Simulation summary

| crystal | space group | case | method | remark | result |
|---|---|---|---|---|---|
| monoclinic hafnium dioxide | P2₁/c | Nᵢ defect, net spin 0 μB at charge +3 and 1 μB at charge +2 | HISS | the host also self-traps holes; such values missed their lab check | vertical photoionisation energy for hole release from charge state +3 2.83 eV |
| monoclinic ZrO2 | P21/c | interstitial H, net spin 1 μB at charge 0 and 0 μB at charge -1, in a metastable form at charge -1 | HISS | one charge is never the lowest (negative U); a lower electronic state was found; such values missed their lab check | vertical photoionisation energy for electron release from charge state -1 0.88 eV |
| monoclinic gallia | - | Fe_Ga defect, on the Ga site with 6 O neighbours at a mean 2.00 Å, net spin 5 μB at charge 0 and 4 μB at charge -1 | DD-r2SCAN | this level is far from its measurements; such values missed their lab check | vertical photoionisation energy for electron release from charge state -1 2.02 eV |
| gallium mononitride (GaN) | - | N_Ga defect, net spin 1 μB at charge -1 and 2 μB at charge -2 | HSE06 | the spin is unsure; such energies were too low in their lab check | vertical photoionisation energy for electron release from charge state -2 1.34 eV; vertical PL energy, valence band hole captured by the defect at q = -2 1.87 eV |
| α-quartz silicon(IV) oxide | - | S_O-V_O, net spin 0 μB at charge 0 and 1 μB at charge -1 | DD-r2SCAN | the same atoms are lower as another defect; such values missed their lab check | vertical photoionisation energy for electron release from charge state -1 3.04 eV; vertical PL energy, valence band hole captured by the defect at q = -1 7.54 eV |
| zinc-blende InP | F-43m | vacancy of P, net spin 1 μB at charge 0 and 0 μB at charge -1 | HISS | one charge is never the lowest (negative U); such values missed their lab check | vertical photoionisation energy for electron release from charge state -1 1.00 eV; vertical PL energy, valence band hole captured by the defect at q = -1 0.73 eV; vertical photoionisation energy for hole release from charge state 0 1.71 eV |
| alpha-aluminium oxide | R-3c | Sb_Al defect, net spin 0 μB at charge 0 and 1 μB at charge -1 | HISS | such values missed their lab check | vertical photoionisation energy for electron release from charge state -1 3.84 eV; vertical PL energy, valence band hole captured by the defect at q = -1 5.61 eV |
| aluminium nitride (AlN) | - | Ge_Al defect, net spin 0 μB at charge +1 and 1 μB at charge 0 | DD-r2SCAN | one charge is never the lowest (negative U); such values missed their lab check | vertical photoionisation energy for electron release from charge state 0 2.53 eV; vertical PL energy, valence band hole captured by the defect at q = 0 4.11 eV |